Calculated properties

Pt3Cu2 [R-3m], neutral Pt-on-Cu antisite, 35-atom cell, Cu-rich | SCAN+rVV10 (remark: doubtful: it includes the strain energy of another functional's geometry) | energy of formation: 0.38 eV
Hf₂FeCu [#225], (110) face, 4.5 Å slab | r2SCAN | average nearest-neighbor distance ⟨dNN⟩: 2.544 Å | z_max − z_min of the slab's atomic positions: 2.273 Å | shortest interatomic distance: 2.511 Å
HfTiFeIr [#216] | OFR2 | N(E) within ~0.2 eV of EF: 0.521 states/eV per atom | mean carrier speed at the Fermi energy: 3.876 10⁵ m/s | electron spin polarization in an energy window around EF: 51.65 % | maximum site-projected spin moment: 1.492 μ_B
TaMnCo₂ [#225], (110) face, 6.2 Å slab | PBEsol | net magnetization: 1.05 μB/atom
Ti₂SiAsTe₂ [#115] | HSE06+D3(BJ) | N(E) within ~0.2 eV of EF: 0.273 states/eV per atom
W₃MoC₂ [#10], Vac_C× (site 2 of 4), 36 atoms per supercell | r²SCAN+SOC | N(E) within ~0.4 eV of EF: 0.476 states/eV per atom
BaAgZn₂ [#160], Zn_Ag×, 32 atoms per supercell | r²SCAN+SOC | N(E) within ~0.4 eV of EF: 0.553 states/eV per atom
W₂Mo₃S₉Se [#8] | HISS+SOC | calculated lowest direct bandgap: 1.997 eV | mh* (harmonic average over directions): 0.639 m₀
zeta-Nb₂O₅, Lu_Nb, on 1 of 8 sublattice sites | vdW-DF | M_tot per cell: 1.999 μ_B | maximum site-projected spin moment: 0.719 μ_B
MgCdO₂ [#59], (001) face, 12.8 Å slab | HISS | ionization energy: 5.80 eV
Sc₂ZnO₄ [#160], Ti_Sc (4-fold site), on 1 of 8 sublattice sites | LDA+U | M_tot per cell: 1 μ_B | maximum site-projected spin moment: 0.875 μ_B
NiAu₂In, film, in (100) orientation,, approximately 8 Å in thickness, {110}-oriented in the parent tetragonal frame, tin in place of the outermost indium | vdW-DF-C09 (remark: doubtful) | N(E) within ~0.2 eV of EF: 0.481 states/eV per atom